DFT results

* Na<sub>2</sub>Se(11-22) surface (P6<sub>3</sub>/mmc), against: water: band alignment in DD-RSH-CAM (as a correction to r2SCAN+rVV10) margin for making hydrogen at pH 7 by DD-RSH-CAM 2.08 eV, margin for making oxygen at pH 7 by DD-RSH-CAM 0.58 eV, limiting margin for splitting neutral water by DD-RSH-CAM 0.58 eV
* Na<sub>2</sub>Te(11-22) surface (P6<sub>3</sub>/mmc), against: water: band alignment in DD-RSH-CAM (as a correction to r2SCAN+rVV10) margin for making hydrogen at pH 7 by DD-RSH-CAM 1.85 eV, margin for making oxygen at pH 7 by DD-RSH-CAM 0.41 eV, limiting margin for splitting neutral water by DD-RSH-CAM 0.41 eV